First-principles data

Crystal & Symmetry & experiment & Functional & Result \\
\hline
KNpS2O8 & P-1 & - & r2SCAN meta-GGA & enthalpy of formation -2.20 eV atom⁻¹ \\
Ti4MnN2 & Cmcm & - & r2SCAN meta-GGA & shear modulus G 131 GPa; modulus of elasticity in tension 314 GPa; Poisson's coefficient ν 0.20; ρ 5.43 g cm⁻³; incompressibility K 174 GPa; universal anisotropic index 0.07 \\
BiLa4Cl5 & C2/m & - & r²SCAN+rVV10 & enthalpy of formation -2.08 eV atom⁻¹ \\
Na2U2O5F2 & I4/mmm & - & r²SCAN+U shifted to the HSE06 gap & refractive index in the long-wavelength limit 1.81; clamped-ion dielectric permittivity ε(∞) 3.28; refractive index n (λ = 589 nm) 1.85; long-wavelength Δn 0.096; Δn at 589 nm 0.106; Abbe value 27 \\
Al6ZrSc5 & Immm & - & r2SCAN meta-GGA & hyperbolic spectral bandwidth Δ(ħω) 0.00 eV; ⟨ε_2^inter⟩ (800–2500 nm) 26 \\
Y8P3Se4S & R-3m & - & r2SCAN meta-GGA & enthalpy of formation -2.08 eV atom⁻¹ \\
Ca6PuO8 & Fm-3m & - & r²SCAN shifted to the HSE06 gap & refractive index in the long-wavelength limit 1.78; clamped-ion dielectric permittivity ε(∞) 3.18; refractive index n (λ = 589 nm) 1.81; Abbe value 47; direct optical absorption onset E_onset at 1 μm⁻¹ 4.15 eV; calculated absorption threshold measured from the band-gap energy 0.54 eV \\
Rb3PaNp3S8 & R-3m & - & r²SCAN+rVV10 & mean Bader effective charge Q_B of Rb 0.81 e; mean Bader effective charge Q_B of Pa 2.20 e; mean Bader effective charge Q_B of Np 1.89 e; mean Bader effective charge Q_B of S -1.29 e \\
AlCu2Br6 & Ibam & - & r²SCAN+rVV10 & volume magnetization μ_0M 0.045 T; spin polarization ratio at the Fermi level -100 % \\
MgSb2F12 & P-1 & - & r²SCAN+rVV10 & C44 22.1 GPa; C55 23.7 GPa; C66 21.6 GPa; C14 -5.7 GPa; C15 -4.4 GPa; C16 2.4 GPa \\
MgNi6Ga5 & Cmmm & - & r2SCAN meta-GGA & absorption cross section per particle volume (C_abs/V) for a small sphere immersed in water, 400 to 700 nm 23 μm²/μm³; absorption cross section per particle volume (C_abs/V) for a small sphere immersed in water, 700 to 1350 nm 8.7 μm²/μm³ \\
Ga2Te3 & P21/c & Ga2Te3 (F-43m): cohesive energy 3.04 eV per atom (heats of formation), formation enthalpy -199 kJ/mol (298 K, calorimetry); Ga2Te3 (cubic, F-43m): density 5.57 g/cm³ (298 K) & r²SCAN+rVV10 & convex hull distance ΔE_hull 17 meV per atom; cohesive energy 3.08 eV atom⁻¹; ρ 5.30 g cm⁻³; formation enthalpy with spin-orbit coupling -0.358 eV atom⁻¹ \\